First-principles data

| Compound | Symmetry | System | Method | Remark | Result |
|---|---|---|---|---|---|
| SnGeSi10 | Cm, monoclinic | - | PBE | - | directionally averaged hole effective mass (harmonic mean) 0.197 m0 |
| MoWSe2Te2 | Cm, monoclinic | - | LDA | - | directionally averaged hole effective mass (harmonic mean) 1.335 m0 |
| InBN2 | P-4m2, tetragonal | - | LAK | - | directionally averaged hole effective mass (harmonic mean) 0.368 m0 |
| SnSi2N4 | Imma, orthorhombic | - | GFN1-xTB (tight binding) | - | directionally averaged hole effective mass (harmonic mean) 0.807 m0; G_Hill 159.5 GPa; Young's modulus (Voigt–Reuss–Hill average) 383.7 GPa; isotropic Poisson ratio (VRH) 0.203; empirical Vickers hardness estimate 24.09 GPa |
| ScAgBr4 | P2/m | -2.4% uniaxial strain along [001], other dimensions held | vdW-DF-C09 | - | directionally averaged hole effective mass (harmonic mean) 0.938 m0; ΔE vs. the undeformed cell 1.955 meV atom⁻¹; uniaxial stress σ (positive in tension) -0.962 GPa |
| LuIn2GaO6 | R3 | - | PBE | - | directionally averaged hole effective mass (harmonic mean) 2.389 m0 |
| TiSiC2 | P3m1, trigonal | - | r2SCAN | doubtful | directionally averaged hole effective mass (harmonic mean) 0.751 m0 |
| ZrSiC2 | P63mc | - | PBE | - | directionally averaged hole effective mass (harmonic mean) 0.232 m0; G_Hill 47.41 GPa; Young's modulus (Voigt–Reuss–Hill average) 129.2 GPa; elastic stiffness c11 265.0 GPa; elastic stiffness c12 85.71 GPa |
| Pb3GeO4 | Cm, monoclinic | at a pressure of 3 GPa | GLLB-SC | doubtful | directionally averaged hole effective mass (harmonic mean) 1.013 m0 |
| BiSbS3 | - | 2D sheet, in-plane strain: +6%, biaxial | PBE | doubtful | directionally averaged hole effective mass (harmonic mean) 1.298 m0 |
| HgCdBr2I2 | P-4m2, tetragonal | - | PBE+D3(BJ) | doubtful | directionally averaged hole effective mass (harmonic mean) 0.670 m0 |
| CdZn2S2Se | P3m1 | - | PBEsol+D3(BJ) | - | directionally averaged hole effective mass (harmonic mean) 0.282 m0 |